Formula & Symmetry & Case & Theory & Bond length d of the most stretched Zr–Zr pair at a shear strain of 15.8% [Å] & Bond length d of the most stretched Zr–Zr pair at a shear strain of 17.5% [Å] & Bond length d of the most stretched Zr–Zr pair at a shear strain of 19.2% [Å] & Bond length d of the most stretched Zr–Zr pair at a shear strain of 21% [Å] \\
\hline
Zr & P63/mmc & in shear on (0001) along [2-1-10], other stresses relaxed & r2SCAN & 3.438 & 3.473 & 3.508 & 3.544 \\